DFT results

Crystal, System, Method, Remark, Result
gaseous RuI(CO), name: carbonyliodoruthenium, PBE0-D3(BJ)//ωB97X-D3(BJ), "not checked against measurements; a ground state's spin is unsure; probably a little low, as the bonds to iodine come out too short", EA_v 2.36 eV
gaseous RuO3F, name: fluorotrioxoruthenium, r2SCAN-D4//ωB97X-D3(BJ), not checked against measurements, EA_v 2.66 eV; AEA 3.26 eV
gaseous CFBr2I, name: dibromofluoroiodomethane, r2SCAN-D4//ωB97X-D3(BJ), not checked against measurements, EA_v 1.01 eV; AEA 2.02 eV; anion vertical electron detachment energy (VEDE) 2.77 eV
gaseous V(OH)2, name: dihydroxovanadium, ωB97M-V//ωB97X-D3(BJ), not checked against measurements; spin-contaminated, EA_v 0.23 eV
gaseous CuH(acac), name: (acetylacetonato)hydridocopper, r2SCAN-D4//ωB97X-D3(BJ), not checked against measurements; the double hybrid and the other functionals disagree, EA_v 1.45 eV; AEA 1.74 eV; anion vertical electron detachment energy (VEDE) 2.37 eV
gaseous Nb(OH)2, name: dihydroxoniobium, CCSD(T)//ωB97X-D3(BJ), not checked against measurements; spin-contaminated, EA_v 0.45 eV; AEA 0.49 eV; anion vertical electron detachment energy (VEDE) 0.48 eV
gaseous InOI, name: iodooxoindium, ωB97M-V//ωB97X-D3(BJ), "not checked against measurements; probably a little low, as the bonds to iodine come out too short", EA_v 1.02 eV
gaseous AlCl3, name: aluminium trichloride, PBE0-D3(BJ)//ωB97X-D3(BJ), not checked against measurements, EA_v 0.20 eV; AEA 1.45 eV; anion vertical electron detachment energy (VEDE) 2.67 eV